HSE06+rVV10 on r²SCAN+rVV10 geometries predicts that single Mo atom on suspended pristine single-layer h-BN, 6% biaxial tension applied (remark: the same calculation in r2SCAN+rVV10 missed its lab check) has a binding energy at the most stable site, relative to the free atom (positive = bound) of 0.27 eV and an energy at the penetration transition state, referenced to the free atom of 3.19 eV.
PBEsol on rescaled r²SCAN geometries predicts that the Ta-O pair (Ta on Al's site and interstitial O) in Al (Fm-3m) (108-site supercell, 4.31 Å apart, sharing 1 host neighbour, O beside 4 Al) (remark: not checked against measurements; takes r2SCAN's k-mesh correction, which is too large for this functional; the interaction reaches far, so further shells and periodic images may matter) has a pair binding energy (positive when binding is favorable) of 0.113 eV.